## monoclinic Al3CoNi3Pt [Pm, monoclinic], C_i^{0} center, 24-atom supercell
DFT (PBEsol) results
near-Fermi-level density of states (DOS, window half-width ≈ 0.4 eV): 0.537 states/eV per atom

## Mn2Co3Ge [P-3m1], Ga substituting for Ge, 1 in 6
HSE06 hybrid DFT results
near-Fermi-level density of states (DOS, window half-width ≈ 0.4 eV): 0.310 states/eV per atom
spin polarization ratio near the Fermi energy: -24.47 %
net spin magnetic moment per cell: 66.29 μ_B
largest local spin magnetic moment μ_spin: 3.587 μ_B

## ZrTaNb2 [P4/mmm]
MGGAC results
near-Fermi-level density of states (DOS, window half-width ≈ 0.4 eV): 1.400 states/eV per atom

## rhombohedral Au2Mg4Zn [R-3m, rhombohedral], V_Mg^{0} center (13-fold site), 28-atom supercell
r²SCAN+D3(BJ) results
near-Fermi-level density of states (DOS, window half-width ≈ 0.4 eV): 0.314 states/eV per atom

## rhombohedral MgScSe2 [R3m, rhombohedral], S_Se center (site 1 of 2), 1 in every 14 substituted
r²SCAN+SOC results
near-Fermi-level density of states (DOS, window half-width ≈ 0.4 eV): 0.505 states/eV per atom

## triclinic CoW [P-1, triclinic]
r²SCAN+rVV10 results
near-Fermi-level density of states (DOS, window half-width ≈ 0.4 eV): 0.837 states/eV per atom

## orthorhombic BaGa5Zn2 [Immm, orthorhombic]
WC results
near-Fermi-level density of states (DOS, window half-width ≈ 0.4 eV): 0.277 states/eV per atom

## rhombohedral AuIn2SbSn2 [R-3m, rhombohedral]
HSE06 hybrid DFT results
remark: doubtful
near-Fermi-level density of states (DOS, window half-width ≈ 0.4 eV): 0.442 states/eV per atom